How well do first-principles methods describe AuCu3-type LaTl3?

### Superconducting temperature
| source | value | notes |
|---|---|---|
| r2SCAN, by Allen and Dynes formula | 1.4 K | calculated |
| r2SCAN, by McMillan's formula | 1.4 K | calculated |
| PBEsol+SOC, by McMillan's formula | 2 K | calculated |
| r2SCAN | 1.2 K | calculated |
| PBEsol+SOC, by Allen and Dynes formula | 2.1 K | calculated |
| PBEsol+SOC | 1.9 K | calculated |
| measured | 1.63 K | AuCu3 type |
| measured | 1.57 K | Cu3Au type |